Computed values

When Au2AgTeSe3I [Cm] is calculated with r2SCAN meta-GGA, the avg. NN distance at the I site (2 neighbors) is 2.841 Å.

We ran r2SCAN+D3(BJ) on Se2I [C2/m] and found that its avg. NN distance at the I site (2 neighbors) is 2.873 Å.